{"compound": "BaAu2SiSe2Te2", "space_group": "C2, no. 5", "method": "PET-OMat-S (machine-learned potential)", "volume [Å³ per atom]": 31.6}
{"compound": "Al4N3P", "space_group": "P-43m", "method": "MS0", "volume [Å³ per atom]": 12.6}
{"compound": "Cd2Hg3S3Se2", "space_group": "Imm2, no. 44", "system": "+2.4% (001) biaxial strain", "method": "HSE06", "volume [Å³ per atom]": 27.5}
{"compound": "Sc5SbAs4", "space_group": "Immm", "method": "r²SCAN", "volume [Å³ per atom]": 21.5}